Computed values

the mean of r2SCAN and BEEF-vdW gives chemisorbed O on 1 ML Co/Cu(111) strained by -1.5% an energy of adsorption of oxygen at 1/4 ML surface coverage of -2.85 eV and a swap energy of the two topmost layers of the oxygen-covered surface of 0.56 eV per atom. a tunnelling model on HSE06+SOC gives P for Ge in plane 2 (site 1, with 2 Ge and 2 Si as neighbours) at a contact of amorphous Ti0.50(Si,Ge)0.50 on Si0.5Ge0.5, sample 2 a log10 of the specific contact resistivity in Ω·cm² of -9.12. CCSD(T) (PySCF, basis: cc-pV(T+d)Z) predicts that the insertion of AlCl into H3Si-OH has an energy of reaction of -117.52 kJ/mol. HSE gives Si hopping along O-Si⁴⁺-O at a Si(110)/SiO2 interface, model D (around 25: Si-O-Si 141° and 127°) at -0.1% strain a defect formation energy E_form, taking the atom in crystalline silicon as the reference of 3.41 eV, an energy after the jump minus energy before of 0.770 eV and an activation barrier Ea for the diffusion jump of 3.06 eV.